DFT results

B in place of one Mo atom 4.6 Å below the Mo/Si-terminated tetragonal MoSi2(110) surface, B relaxes off the site | BEEF-vdW on rescaled rev-vdW-DF2 geometries (remark: the same calculation in rev-vdW-DF2 missed its lab check on pure metals; metastable, as the impurity lies lower away from the site) | E_form(B_Mo) with respect to BH3(g) − 3/2 H2(g) and solid Mo 4.52 eV
Sn in place of one Ir atom 4.6 Å below the stepped Ir(211) surface | BEEF-vdW on rescaled rev-vdW-DF2 geometries (remark: the same calculation in rev-vdW-DF2 missed its lab check on pure metals) | energy change on replacing one iridium atom with tin (source: solid α-tin, sink: solid iridium) 0.75 eV
Cu_Mo defect 2.5 Å below the Mo(111) surface | RPBE on rescaled rev-vdW-DF2 geometries (remark: the same calculation in rev-vdW-DF2 missed its lab check on pure metals) | Cu-for-Mo substitution energy vs. solid copper and molybdenum 1.33 eV
substitutional Hf at the Co site 2.1 Å below the Al/Co-terminated CoAl(110) surface | r²SCAN+rVV10 on rescaled rev-vdW-DF2 geometries (remark: the same calculation in rev-vdW-DF2 missed its lab check on pure metals; the slab may have a lower magnetic state) | incorporation energy of Hf in place of Co with respect to crystalline Hf and ferromagnetic crystalline Co 1.20 eV | E_segr from a like site at 4.1 Å depth to this site (negative if exothermic) -1.72 eV
Ru_Ni in a-Ni55W45, mean across local environments, one per site | RPBE on r²SCAN geometries (remark: not checked against measurements; a learned potential made the glass) | site-substitution energy against elemental bulk Ru and Ni 0.13 eV
Ni_Si in WSi2(112) (tetragonal phase, Si termination, depth 2.5 Å) | r²SCAN+rVV10 on rescaled rev-vdW-DF2 geometries (remark: the same calculation in rev-vdW-DF2 missed its lab check on pure metals; metastable, as a structure with a displaced host atom lies lower) | Ni-for-Si replacement energy (reference states: ferromagnetic solid for Ni, elemental solid for Si) 1.01 eV | E_segr from a like site at 4.4 Å depth to this site (negative if exothermic) -0.56 eV
substitutional P at a lattice site 3.4 Å below the ferromagnetic Ni(100) surface | BEEF-vdW on rescaled rev-vdW-DF2 geometries (remark: the same calculation in rev-vdW-DF2 missed its lab check on pure metals) | energy to replace one nickel atom with phosphorus, referred to gaseous PH3 less 3/2 H2 and to ferromagnetic solid nickel -1.03 eV | E_segr from a like site at 5.2 Å depth to this site (negative if exothermic) 0.02 eV
Si in place of one Pd atom 4.5 Å below the Pd(111) surface | r²SCAN+rVV10 on rescaled rev-vdW-DF2 geometries (remark: the same calculation in rev-vdW-DF2 missed its lab check on pure metals) | Si-for-Pd substitution energy vs. solid silicon and palladium -2.00 eV